Task: estimate the r2SCAN meta-GGA result for an O atom (neighbours Ga at 1.83 Å (which has 4 O), Zn at 1.89 Å (5 O), In at 2.16 Å (5 O); 2.97 Å from the defect) at an O vacancy (charge 0; the missing O was bonded to 2 In and 1 Ga; nearest metals Ga at 1.5 Å, In at 2.4 Å, In at 2.5 Å, Zn at 2.9 Å and Ga at 2.9 Å) in a-InGaZnO (In:Ga:Zn = 2:3:1) (remark: not checked against measurements; a learned potential made the glass; with the core hole its sign may differ).
Answer: initial-state chemical shift of the O 1s binding energy from its mean in the defect-free film -0.50 eV and ΔE_B(O 1s, initial state) with respect to the same site in the defect-free cell -0.31 eV

Q: What does r2SCAN meta-GGA give for an O atom (bonded to 3 Ga; 2.85 Å from the defect) at interstitial H (charge +1; as a hydroxyl; nearest metals Ga at 2.3 Å, Ga at 2.5 Å, Ga at 2.6 Å, Ga at 3.0 Å and Ga at 3.2 Å) in amorphous indium gallium oxide with an atomic In:Ga ratio of 1:5 (remark: not checked against measurements; a learned potential made the glass; without the cell's charged background, about 0.2 eV higher per unit of positive charge; with the core hole its sign may differ)?
A: The initial-state chemical shift of the O 1s binding energy from its mean in the defect-free film is -0.44 eV and the ΔE_B(O 1s, initial state) with respect to the same site in the defect-free cell is 0.18 eV.

Q: What does r2SCAN meta-GGA give for an O atom (bonded to 2 Ga and 1 Zn; 2.92 Å from the defect) at an O vacancy (charge 0; the missing O was bonded to 1 Ga and 3 Zn; nearest metals Zn at 1.4 Å, Ga at 1.6 Å, Zn at 2.4 Å, Zn at 2.6 Å and Zn at 3.3 Å) in a-InGaZnO (In:Ga:Zn = 1:3:6) (remark: not checked against measurements; a learned potential made the glass; includes a lasting rearrangement of the glass; with the core hole its sign may differ)?
A: The initial-state chemical shift of the O 1s binding energy from its mean in the defect-free film is -0.35 eV and the ΔE_B(O 1s, initial state) with respect to the same site in the defect-free cell is -0.22 eV.

Q: What does r2SCAN meta-GGA give for an O atom (bonded to 4 In; 3.61 Å from the defect) at an O vacancy holding one H (charge -1; as H on metal; the missing O was bonded to 1 In and 2 Ga; nearest metals In at 1.5 Å, Ga at 2.1 Å, Ga at 2.1 Å, In at 3.2 Å and Ga at 3.4 Å) in amorphous indium gallium oxide with an atomic In:Ga ratio of 2:1 (remark: not checked against measurements; a learned potential made the glass; the structure isn't a minimum in HSE06; it may ionize in a larger cell; metals trap two of the electrons, and in HSE06 such forms are almost never as stable as charge +1; without the cell's charged background, about 0.2 eV higher per unit of positive charge; with the core hole its sign may differ)?
A: The initial-state chemical shift of the O 1s binding energy from its mean in the defect-free film is 0.27 eV and the ΔE_B(O 1s, initial state) with respect to the same site in the defect-free cell is -0.14 eV.

Q: What does r2SCAN meta-GGA give for an O atom (bonded to 3 Ga; 3.92 Å from the defect) at an O vacancy (charge +2; the missing O was bonded to 4 Ga; nearest metals Ga at 2.0 Å, Ga at 2.1 Å, Ga at 2.3 Å, Ga at 2.4 Å and Ga at 3.6 Å) in amorphous gallium zinc oxide with an atomic Ga:Zn ratio of 5:1 (remark: not checked against measurements; a learned potential made the glass; without the cell's charged background, about 0.2 eV higher per unit of positive charge; with the core hole its sign may differ)?
A: The initial-state chemical shift of the O 1s binding energy from its mean in the defect-free film is 0.42 eV and the ΔE_B(O 1s, initial state) with respect to the same site in the defect-free cell is 0.36 eV.

Q: What does r2SCAN meta-GGA give for an O atom (bonded to 2 In and 2 Zn; 3.94 Å from the defect) at interstitial H (charge -1; as a hydroxyl; nearest metals Zn at 2.5 Å, Zn at 2.6 Å, Zn at 2.6 Å, In at 2.7 Å and In at 2.7 Å) in amorphous In-Zn oxide (In:Zn = 1:2) (remark: not checked against measurements; a learned potential made the glass; it may ionize in a larger cell; metals trap two of the electrons, and in HSE06 such forms are almost never as stable as charge +1; includes a lasting rearrangement of the glass; without the cell's charged background, about 0.2 eV higher per unit of positive charge; with the core hole its sign may differ)?
A: The initial-state chemical shift of the O 1s binding energy from its mean in the defect-free film is -0.06 eV and the ΔE_B(O 1s, initial state) with respect to the same site in the defect-free cell is 0.17 eV.

Q: What does r2SCAN meta-GGA give for an O atom (bonded to 1 Ga and 3 Zn; 3.91 Å from the defect) at an O vacancy (charge 0; the missing O was bonded to 3 Ga and 1 Zn; nearest metals Ga at 1.6 Å, Ga at 1.7 Å, Ga at 2.1 Å, Zn at 2.4 Å and Ga at 3.1 Å) in amorphous gallium zinc oxide with an atomic Ga:Zn ratio of 1:2 (remark: not checked against measurements; a learned potential made the glass; with the core hole its sign may differ)?
A: The initial-state chemical shift of the O 1s binding energy from its mean in the defect-free film is 0.37 eV and the ΔE_B(O 1s, initial state) with respect to the same site in the defect-free cell is 0.07 eV.

Q: What does r2SCAN meta-GGA give for an O atom (bonded to 1 In and 3 Ga; 3.01 Å from the defect) at an O vacancy holding one H (charge -1; as H on metal; the missing O was bonded to 2 In and 1 Ga; nearest metals Ga at 1.6 Å, In at 2.4 Å, In at 2.5 Å, Ga at 3.2 Å and Ga at 3.4 Å) in amorphous In-Ga oxide (In:Ga = 1:2) (remark: not checked against measurements; a learned potential made the glass; metals trap two of the electrons, and in HSE06 such forms are almost never as stable as charge +1; includes a lasting rearrangement of the glass; without the cell's charged background, about 0.2 eV higher per unit of positive charge; with the core hole its sign may differ)?
A: The initial-state chemical shift of the O 1s binding energy from its mean in the defect-free film is 0.45 eV and the ΔE_B(O 1s, initial state) with respect to the same site in the defect-free cell is 0.19 eV.